First-principles data

[HSE06 (relaxed in HSE06) + transition-state theory with r²SCAN prefactors] hydrogen interstitial in low-density a-InGaZnO4 with a density of 5.53 g cm⁻³, 168-atom sample no. 6 (remark: a learned potential made the glass; the activation energy is too high, to judge by measurements): diffusion activation energy of the defect (charge state +1, 100–400 °C) = 1.24 eV, log10 of the pre-exponential factor of the diffusion coefficient in cm²/s, q = +1, from 100 to 400 °C = -3.1